Computed values

| Compound | System | Method | Remark | Stable charge with the Fermi level at the VBM of amorphous ZrO2 [e] | Stable charge with the Fermi level at the CBM of amorphous ZrO2 [e] |
|---|---|---|---|---|---|
| near-interfacial O_i defect in an a-ZrO2/a-SiO2 stack | 0.6 Å into the amorphous ZrO2 from interface 1, bonded to 2 O at charge +2, bonded to 2 Si + 1 Zr at charge -2 | TASK | one site in one model; shallow levels aren't counted; includes a wider rearrangement of the stack; the defect moves or rebonds away from this site; its depth differs with its charge | 1 | -2 |
| near-interface oxygen vacancy in a-ZrO2/a-Al2O3 | 0.6 Å into the amorphous ZrO2 from interface 1 | HSE06 | one site in one model; shallow levels aren't counted; a lower structure may be missing | 2 | 0.00 |